{"formula": "Ta2WNb2C5", "sg": "P3m1", "xc": "rSCAN", "density of states within about 0.2 eV of the Fermi energy [states/eV per atom]": 0.639}
{"formula": "NbAl", "sg": "P63/mmc", "xc": "vdW-DF2", "density of states within about 0.2 eV of the Fermi energy [states/eV per atom]": 0.654, "average Fermi velocity [10⁵ m/s]": 4.709, "unscreened plasma energy averaged over polarisation directions [eV]": 4.932, "ω_p (basal plane) [eV]": 5.406, "ω_p ∥ c [eV]": 3.810, "orientation-averaged ρλ product [10⁻¹⁶ Ω m²]": 10.88}